gas-phase dissociative ionization e⁻ + PCl2(NHtBu) → PCl(NHtBu) + Cl⁺ + 2 e⁻ by r2SCAN-D4//ωB97X-D3(BJ) (remark: not checked against measurements) → thermochemical threshold Eth(0 K) 16.45 eV
reaction As(NCO)3(g) + e⁻ → As(NCO)2(g) + NCO⁻(g) by PBE0-D3(BJ)//ωB97X-D3(BJ) (remark: not checked against measurements) → thermochemical threshold Eth(0 K) -0.18 eV
gas-phase dissociative electron attachment e⁻ + Si(nPr)Cl → Si(nPr)⁻ + Cl by CCSD(T)//ωB97X-D3(BJ) (remark: not checked against measurements) → thermochemical threshold Eth(0 K) 3.59 eV
gas-phase dissociative electron attachment e⁻ + SeMe(NHMe) → Se(NHMe)⁻ + CH3 by r2SCAN-D4//ωB97X-D3(BJ) (remark: not checked against measurements) → thermochemical threshold Eth(0 K) 0.76 eV